DFT results

Calculations on a surface Co atom (bonded to 9 Co, and to Cl of the adsorbate; level with the adsorbate-free surface's top heavy atom; one of 3 alike) beside the adsorbed product of the step WCl5 → WCl4* + Cl* on uncovered (0001) face of cobalt (at a coverage of 1.19/nm²) with PBEsol ΔSCF on r2SCAN+rVV10 geometries (remark: its lab check passed, but had no case like this; the program warned about the relaxation's electronic state; its calibration, in a metal, may not carry over; the product may have lower forms; about the mean of a spin-split line) yield an EB(Co 2p3/2) (EF = 0, calibrated to one experimental line) of 778.12 eV.

With harmonic transition-state theory on RPBE//rev-vdW-DF2, we obtain for the reaction Ni(tmeda)Cl2* → Ni(CH3N(CH2)CH2CH2N(CH3)CH3)Cl2* + H* on Ni/Si-terminated NiSi(111) precovered with 3.9 I per nm² (1.54 nm² cell, tmeda: tetramethylethylenediamine) (remark: the barrier may be too high, as the path starts above the reactants' lowest state; the barrier may be too low, as DFT didn't follow the whole path; any barrier to entering the layer is left out; may be too fast, as any rise to the separated fragments isn't counted; may be bound too weakly, as this method favours another spin) a log10 of the reactive sticking coefficient at 300 °C, neglecting site blocking by the layer of -25.1.